Simulation summary

PBEsol ΔSCF on HSE06 geometries gives a Hf atom (bonded to 5 O at 2.01 to 2.26 Å; 2.0 Å from the defect's centre; 2.1 Å into the amorphous HfO2 from the interface) at an O vacancy (charge +1; spin moment 1 μB; 3.1 Å into the amorphous HfO2 from the interface) in a stack of amorphous HfO2 on amorphous Al2O3 (remark: atoms' shifts narrowly missed their lab check; one small model of the interface; the frozen core made Hf's shifts 21% too large in test molecules) an initial-state contribution to the Hf 4f core-level shift relative to the same atom without the defect of 0.80 eV and a Hf 4f chemical shift due to final-state effects, relative to the same atom in the defect-free system of -0.49 eV.